| Compound | Symmetry | System | Functional | Remark | Result |
|---|---|---|---|---|---|
| Ba2 Cu1 Ge2 O7(1 0 0) surface | P-421m, no. 113 | 12.7 Å film | HISS | - | calculated band gap 3.28 eV |
| Sr2PtAuAl12 | I4/mmm | - | r2SCAN+SOC | - | density of states within about 0.4 eV of the Fermi level 0.231 states/eV per atom |
| zirconium tungstate (ZrW2O8) | P-3m1, no. 164 | atomically thin sheet, 1 layer | HSE06+D3(BJ) | - | ionization potential 10.10 eV |
| Mg1 Pt8 | I4/mmm, no. 139 | - | DFT-r2SCAN | - | density of states within about 0.4 eV of the Fermi level 0.932 states/eV per atom |
| Ba1 F1 Sb1 Se2 | P21/c, no. 14 | - | EV93 | doubtful: differences from other cells or methods may come from unequal k-meshes, smearings or other settings | mean electron mass 0.44 electron masses |
| Mo2 Ta2 W3 | C2/m, no. 12 | neutral point defect Ta_W (14-fold site), 28-atom cell, from the pure elements | DFT-HSE06 | doubtful: it includes the strain energy of another functional's geometry | defect formation energy -0.21 eV |
| dehydroxylated pyrophyllite (Al2Si4O11) | - | atomically thin sheet, 1 layer | DFT (LDA) | - | electron affinity 2.80 eV |
| Al1 Hf2 N1 Zr1 | Cmc21, no. 36 | - | DFT-PBEsol | - | longitudinal speed of sound in a polycrystal 5.433 km/s; transverse speed of sound in a polycrystal 3.199 km/s; elastic Debye temperature 413.7 K |